compound  symmetry  case  lab value  method  remark  calculated band gap [eV]
WSBr4 (tungsten thiotetrabromide)  P-1, #2  -  -  rev-vdW-DF2  -  1.18
GaSr2O3Br  P4/nmm, #129  at 9 GPa  -  ωB97X  -  9.56
TiPtS4  I41md  -  -  r2SCAN-L  -  0.00
PS2  P-3m1, #164  -  -  HSE06+D3(BJ)  -  0.00
CoPt3Ni2Si3  Imm2  +1.5% uniaxial strain along [001]  -  r2SCAN+SOC  -  0.00
Rh3W  P63/mmc, #194  -  -  MS1  -  0.00
AlGa4In3As8  Pm, #6  -  -  OFR2  doubtful: the gap is so narrow that the bands may be crossed or inverted  0.13
Sn2RbAgO3  R-3m, #166  -  -  DD-PBE0  -  1.34
NiNa2Cl5  I4mm, #107  -  -  mTASK  -  0.83
C6H8I4Hg2N2  P-1  at 8 GPa  -  r2SCAN+D4  -  1.56
Pd5Ga  Pmmn  -  -  BLYP  -  0.00
Sr2AgHgBi2  P3m1  -  -  MS1  -  0.00
MoNbO5  P4/nmm, #129  -  -  PBEsol  -  0.00
CS2 (carbon disulfide)  Cmce, #64  -2.4% biaxial strain in the (001) plane, other dimensions held  -  LDA  doubtful: it relaxed to a cell whose proportions differ from the given one's by over 8%  2.06
Li2SiO3  Cmc21  -  -  HSE06  -  7.18
C6H4S4  P-1, #2  at 4.5 GPa  -  DSH  -  2.81
Co3Hf2Si4  P-3m1, #164  -  -  AM05  -  0.00
Mg7Se5Te2  R3m, #160  -  -  HSE06  -  2.45
Pb3Si3N8  P-6, #174  -  -  HSE06  -  1.30
ZnMgCo4La2  Amm2, #38  on the lattice of Sc2Co4MgZn  -  PBEsol  -  0.00
PdCaO3  P63mc, #186  on the lattice of CaNiO3  -  HSE06  doubtful  3.15
Fe6UGe6  P6/mmm, #191  -  -  PBEsol  -  0.00
YMgNO  Pca21, #29  on the lattice of MgLaNO  -  r2SCAN  -  2.67
CrGd2O6  I-42m, #121  -  -  PBEsol  -  2.06
FeHfBC  P4/nmm, #129  -  -  HSE06  not the ground state  0.00
Sb2Te3 (antimony(III) telluride)  R-3m, #166  on the lattice of Pt2Te3  Sb2Te3 (phase not stated): band gap = 0.3 eV (approximate value, p-type)  HSE06+D3(BJ)  -  0.00
Co7Mo3W2Nb  R3m, #160  -2.4% biaxial strain in the (0001) plane  -  r2SCAN  -  0.00
Ru12Mo  Im-3, #204  -0.75% biaxial strain in the (001) plane  -  r2SCAN  -  0.00
AgInSe2  P-421m, #113  on the lattice of YAgSe2  unstrained AgInSe2 (chalcopyrite, I-42d): band gap = 1.25 eV  LDA  -  0.00
PdCuAsO  P4/nmm  -  -  vdW-DF3-opt2  -  0.00
WO2 (tungsten dioxide)  I41/amd, #141  -  -  HSE12s  -  0.00
ordered Al0.5Ga1.5Te3  R-3, #148  -  -  r2SCAN  -  0.00